Simulation summary

formula, symmetry, case, theory, remark, E_surf [J/m2]
hexagonal SnAs(10-10) slab, P63/mmc, 6.9 Å thin film, PBEsol+D3(BJ), doubtful: it includes the strain energy of another functional's geometry, 0.95
tetragonal Hf5Mn4Ga(110) slab, P4/mmm, 4.5 Å thin film, HSE06, doubtful: it includes the strain energy of another functional's geometry, 1.30